Computed values

PBE predicts that monoclinic ordered Ge₀.₅Si₀.₅O₂(010) surface (P2₁/c, no. 14) (6.6 Å thick layer) has an average nearest-neighbor distance of 1.774 Å, a slab thickness between the outermost nuclei of 6.260 Å and a shortest interatomic distance of 1.716 Å.
PBE+D3(BJ) gives a 2D sheet of monoclinic HfSSe (P2/m, no. 10) (layer count 1) an average nearest-neighbor distance of 2.588 Å, a thickness d from the bottommost to the topmost atom of 3.256 Å, a length of lattice vector a of 3.673 Å and a cell parameter along the b axis of 6.349 Å.
PBEsol gives rhombohedral PbSnSSe(112̄0) surface (R3m, no. 160) (8.4 Å thick layer) an average nearest-neighbor distance of 2.692 Å, a slab thickness between the outermost nuclei of 6.471 Å and a shortest interatomic distance of 2.624 Å.
PBE gives the (11-20) surface of CsRbF2 (R-3m) (4.2 Å film) an average nearest-neighbor distance of 2.671 Å, a slab thickness between the outermost nuclei of 2.239 Å and a shortest interatomic distance of 2.640 Å.
PBE predicts that rock-salt niobium carbide(001) surface (9.0 Å thick layer) has an average nearest-neighbor distance of 2.144 Å, a slab thickness between the outermost nuclei of 6.799 Å and a shortest interatomic distance of 2.048 Å.
PBEsol gives monoclinic Ta₃GeSi₅(001) surface (C2, no. 5) (19.8 Å thick layer) an average nearest-neighbor distance of 2.571 Å, a slab thickness between the outermost nuclei of 17.88 Å and a shortest interatomic distance of 2.530 Å.
PBEsol gives the (100) face of titanium dioxide(B) (C2/m, no. 12) (5.8 Å thick layer) an average nearest-neighbor distance of 1.836 Å, a slab thickness between the outermost nuclei of 4.079 Å and a shortest interatomic distance of 1.784 Å.
PBE predicts that the (110) surface of tetragonal zircon BiVO4 (I41/amd) (10.5 Å film) has an average nearest-neighbor distance of 1.817 Å, a slab thickness between the outermost nuclei of 9.806 Å and a shortest interatomic distance of 1.666 Å.
PBEsol gives trigonal ordered Hg₀.₅Zn₀.₅S(112̄0) surface (P3m1, no. 156) (7.9 Å thick layer) an average nearest-neighbor distance of 2.330 Å, a slab thickness between the outermost nuclei of 6.599 Å and a shortest interatomic distance of 2.248 Å.
PBEsol predicts that a (112̄0)-oriented film of ordered GaAs₀.₅Sb₀.₅ (film thickness ~8 Å, {110}-oriented with respect to the parent cubic axes, N in place of the outermost As) has an average nearest-neighbor distance of 2.229 Å, a thickness d from the bottommost to the topmost atom of 6.804 Å and a minimum distance d_min from a substitution site to any atom in the rest of the slab of 1.909 Å.
r²SCAN+D3(BJ) gives a 2D sheet of rhombohedral ordered GaTe₀.₅S₀.₅ (R3m, no. 160) (layer count 1) an average nearest-neighbor distance of 2.463 Å, a thickness d from the bottommost to the topmost atom of 4.722 Å and a length of lattice vector a of 3.847 Å.
PBEsol predicts that monoclinic ordered In₀.₈Al₀.₂As₀.₄Sb₀.₆(010) surface (Cm, no. 8) (6.7 Å thick layer) has an average nearest-neighbor distance of 2.630 Å, a slab thickness between the outermost nuclei of 5.188 Å and a shortest interatomic distance of 2.432 Å.
r²SCAN predicts that the (110) face of tetragonal zinc tin antimonide (ZnSnSb₂) (I4̄2d, no. 122) (4.4 Å thick layer) has an average nearest-neighbor distance of 2.667 Å, a slab thickness between the outermost nuclei of 2.974 Å and a shortest interatomic distance of 2.602 Å.
r²SCAN predicts that the (010) face of orthorhombic yttrium oxide (Y₂O₃) (Pccn, no. 56) (6.1 Å thick layer) has an average nearest-neighbor distance of 2.211 Å, a slab thickness between the outermost nuclei of 4.470 Å and a shortest interatomic distance of 2.204 Å.
PBE gives orthorhombic PtNiGe₂(100) surface (Pmn2₁, no. 31) (3.6 Å thick layer) an average nearest-neighbor distance of 2.492 Å, a slab thickness between the outermost nuclei of 2.808 Å and a shortest interatomic distance of 2.492 Å.
LDA predicts that the (100) face of tetragonal praseodymium oxychloride (PrOCl) (P4/nmm, no. 129) (3.9 Å thick layer) has an average nearest-neighbor distance of 2.420 Å, a slab thickness between the outermost nuclei of 3.069 Å and a shortest interatomic distance of 2.208 Å.
PBEsol gives thortveitite-type yttrium disilicate(110) surface (16.1 Å thick layer) an average nearest-neighbor distance of 1.739 Å, a slab thickness between the outermost nuclei of 15.01 Å and a shortest interatomic distance of 1.619 Å.
PBEsol predicts that the (001) surface of MgHf2O5 (Cmcm) (10.4 Å film) has an average nearest-neighbor distance of 1.954 Å, a slab thickness between the outermost nuclei of 9.293 Å and a shortest interatomic distance of 1.832 Å.
PBE gives monoclinic NiCu₄(001) surface (C2/m, no. 12) (16.3 Å thick layer) an average nearest-neighbor distance of 2.504 Å, a slab thickness between the outermost nuclei of 14.98 Å and a shortest interatomic distance of 2.455 Å.
PBE gives the (110) surface of Ta2NbC3 (I4/mmm) (6.7 Å film) an average nearest-neighbor distance of 2.158 Å, a slab thickness between the outermost nuclei of 4.688 Å and a shortest interatomic distance of 2.086 Å.
PBEsol gives the (001) surface of YB12 (Fm-3m) (7.5 Å film) an average nearest-neighbor distance of 1.750 Å, a slab thickness between the outermost nuclei of 6.009 Å and a shortest interatomic distance of 1.649 Å.
PBEsol predicts that monoclinic RuNiGe₂(001) surface (P2₁, no. 4) (9.5 Å thick layer) has an average nearest-neighbor distance of 2.385 Å, a slab thickness between the outermost nuclei of 8.913 Å and a shortest interatomic distance of 2.346 Å.
PBEsol gives rhombohedral ordered Ga₀.₅Al₀.₅P₀.₅Sb₀.₅(112̄0) surface (R3m, no. 160) (6.3 Å thick layer) an average nearest-neighbor distance of 2.429 Å, a slab thickness between the outermost nuclei of 4.915 Å and a shortest interatomic distance of 2.329 Å.
PBEsol gives monoclinic IrBi₂(010) surface (P2₁/c, no. 14) (10.2 Å thick layer) an average nearest-neighbor distance of 2.670 Å, a slab thickness between the outermost nuclei of 9.013 Å and a shortest interatomic distance of 2.603 Å.